Q: What does hybrid DFT (HSE06) give for interstitial O in amorphous Ga-Zn oxide (Ga:Zn = 5:1) (at a site where it rests at charge 0 as a peroxide ion, with O bonded to Ga at 1.92 Å, Ga at 2.02 Å, and O bonded to Zn at 1.99 Å, Ga at 2.05 Å) (remark: a learned potential made the glass; not checked against measurements, and a related check on crystals missed; a single hole may be bound too weakly; one site in one model)?
A: The transition level below conduction band (0/-1) is 1.81 eV, the transition level below conduction band (-1/-2) is 2.00 eV, the transition level above valence band (0/-1) is 1.58 eV and the transition level above valence band (-1/-2) is 1.40 eV.